First-principles data

1. amorphous SiO2 with 4.1 OH per nm², reaction O-[C4H12NSi]* + Hf(MeCp)2Me2 → O-Hf(MeCp)2Me* + [C4H12NSi]Me (Hf(MeCp)2Me2 = dimethylbis(methylcyclopentadienyl)hafnium) at a full inhibitor layer of bis(dimethylamino)dimethylsilane (bound by SiMe2(NMe2)2 + H* → SiC4H12N* + C2H7N; 2.1 per nm²), 1.45 nm² cell: r2SCAN+rVV10 (remark: not checked against measurements; a higher saddle may lie on the way; from a constrained structure, not a true saddle; one patch of a glass that a learned potential made; the slab has a lower form) ETS relative to the separated reactants 1.86 eV, barrier height measured from the adsorbed state 2.74 eV